Simulation summary

SCAN run on LuTe (P63/mmc, No. 194) (remark: doubtful: it includes the strain energy of another functional's geometry) finished: formation energy from the elements = -1.20 eV/atom